Computed values

Task: estimate the LAK on r²SCAN geometries result for an O atom (bonded to 3 In at 2.07 to 2.20 Å) in amorphous 5:1:6 indium-gallium-zinc oxide (defect-free, quenched sample 2) (remark: such values missed their lab check; a learned potential made the glass; the sign means little, as η is near 1).
Answer: nuclear quadrupole coupling constant C_Q of ¹⁷O -2.79 MHz

Task: estimate the r²SCAN result for a Zn atom (bonded to 4 O; 3.15 Å from the defect) at interstitial H (charge +1; as a hydroxyl; nearest metals Ga at 2.3 Å, Zn at 2.7 Å, In at 2.7 Å, Ga at 2.9 Å and In at 2.9 Å) in amorphous 1:3:2 indium-gallium-zinc oxide (remark: such values missed their lab check; a learned potential made the glass).
Answer: nuclear quadrupole coupling constant C_Q of ⁶⁷Zn -20.0 MHz and EFG asymmetry parameter η 0.03